Crystal & Symmetry & Theory & Remark & Highest zone-center phonon [cm⁻¹] \\
\hline
rock-salt lanthanum phosphide & - & HSE & without LO-TO splitting & 158 \\
KSc$_2$NbO$_6$ & C2/m, #12 & SevenNet-0 (machine-learned potential) & without LO-TO splitting & 790 \\
Y$_2$Cu$_4$As$_5$ & I4/mmm, #139 & GGA-PBEsol & without LO-TO splitting & 233 \\
Cu$_{10}$AlSn & P$\bar{6}$2m, #189 & MACE-MPA-0 (machine-learned potential) & without LO-TO splitting & 272 \\
Sr$_2$AsCl & R$\bar{3}$m, #166 & SevenNet-l3i5 (machine-learned potential) & without LO-TO splitting & 160 \\
ScTaP$_2$ & P4/mmm, #123 & PET-OMAD-S (machine-learned potential) & without LO-TO splitting & 396 \\
In4GaAs3P2 & Imm2 & MACE-MPA-0 (machine-learned potential) & without LO-TO splitting & 224 \\
CaPt$_2$AlGa & P4/nmm, #129 & PET-MAD-S 1.6 (machine-learned potential) & without LO-TO splitting & 325 \\
NiTlS & C2/m, #12 & PET-OMat-S (machine-learned potential) & without LO-TO splitting & 378 \\
VMnCoNi & Pmmm & SevenNet-0 (machine-learned potential) & doubtful: it relaxed to a cell whose proportions differ from the given one's by over 8%; without LO-TO splitting & 212 \\
Mg2ZrRh4Ge & P4/mmm & HSE & without LO-TO splitting & 356 \\
As4N6O & Pnnm & MACE-MPA-0 (machine-learned potential) & without LO-TO splitting & 927 \\